Crystal & Symmetry & Case & Functional & ²⁷Al quadrupolar coupling constant [MHz] & Voronoi atomic spin population ρ [electrons] \\
\hline
wurtzite AlN & P63mc & Be on Al's site next to Hf on Al's site, charge -1, spin 1/2, about C1 symmetry, nucleus: Al with 4 N at 1.87 to 1.90 Å, 5.36 Å from the atom with the most spin & r2SCAN on HSE06 geometries & 2.38 & 0.007 \\